Simulation summary

crystal, symmetry, theory, result
CuScW2O8, P2, GGA-PBEsol, ρ 7.400 g/cm3; mean NN distance 1.899 Å; lattice parameter a 4.758 Å; b lattice parameter 5.731 Å; c lattice constant 4.972 Å; angle between the a and c axes of the conventional cell 90.89 degrees
HfZr4Se10, R-3m, GGA-PBE, ρ 6.221 g/cm3; mean NN distance 2.806 Å; lattice parameter a 4.434 Å; c lattice constant 62.69 Å; average of the 4 shortest interatomic distances from the Se site 2.862 Å